[HSE06] chalcopyrite cadmium silicon phosphide, P_Cd defect: zero phonon line (hole capture at charge 0) = 1.08 eV, relaxation energy (hole capture at charge 0) = 0.49 eV, mean phonon energy (hole capture at charge 0) = 25 meV, lower bound on the Huang Rhys factor (hole capture at charge 0) = 19.4, classical barrier to nonradiative capture (hole capture at charge 0) = 0.18 eV, emission peak if radiative (hole capture at charge 0) = 0.59 eV
[r2SCAN+rVV10 with HSE06 band edges] SrSbS2F [#2], Te_Sb defect, 2i Wyckoff site with reduced coordinates (0.23, 0.96, 0.37): unpaired electrons (charge +1) = 0.00, unpaired electrons (charge 0) = 1, unpaired electrons (charge -1) = 0.00
[r2SCAN+rVV10 with HSE06 band edges] BS2 (boron disulfide) [#14], Br_S defect, at (0.24, 0.03, 0.27), Wyckoff 4e, for the growth condition that minimizes the defect's E_f: formation energy with Fermi level at valence band top (charge +1) = 1.45 eV, formation energy with Fermi level at valence band top (charge 0) = 2.52 eV, formation energy with Fermi level at valence band top (charge -1) = 4.19 eV
[r2SCAN+rVV10] YAgTeS [#166], (10-14) surface plane, top layer S, then Ag: outer atoms move out from slab middle (S) = 0.11 Å
[r2SCAN+U] FeSbO2F2 [#15], neutral V_Sb defect, at the Sb-rich extreme: change of net moment = 1 μB
[HSE06] wurtzite GaN [P63mc], In on Ga's site next to a vacancy of Ga (remark: In_Ga–v_Ga(+1) can rearrange into a lower defect; In_Ga–v_Ga can rearrange into a lower defect; shallow levels aren't counted): highest stable charge = 1 e
[r2SCAN+U] Ca2VO3 [#164]: volume = 12.3 Å³/atom
[r2SCAN] In2Ge2O7 (indium germanate) [#227]: formation energy = -1.84 eV/atom